Q: What does HSE give for monoclinic CsLiMgO2 (C2/m)?
A: The calculated minimum direct band gap is 5.070 eV.

Task: estimate the GGA-PBEsol result for rhombohedral Ti2NP (R3m).
Answer: V/N 12 Å³/atom

Q: What does SCAN give for tetragonal CaPtGeSi2 (I4mm) (cell parameters taken from CaNiGeSi2)?
A: The average DOS within approximately ±0.2 eV of the Fermi level is 0.233 states/eV per atom.

Task: estimate the GGA-PBEsol result for monoclinic VP4 (C2/m).
Answer: lowest Γ-point phonon frequency excluding acoustic modes (imaginary reported as negative) 167.5 cm⁻¹, electron-phonon coupling constant λ 0.175 and electron mean free path at 300 K 15.87 nm